{"formula": "Y3BiSe2", "sg": "P-3m1", "xc": "r2SCAN+rVV10", "bare plasma frequency ωpl [eV]": 3.55, "rms Fermi velocity ⟨v_F²⟩^(1/2) [×10⁵ m/s]": 5.49, "product of resistivity and mean free path [×10⁻¹⁶ Ω m²]": 23.1, "smallest principal plasma frequency [eV]": 2.83, "largest intraband plasma frequency [eV]": 3.86, "resistivity × MFP along the best axis [×10⁻¹⁶ Ω m²]": 19.6}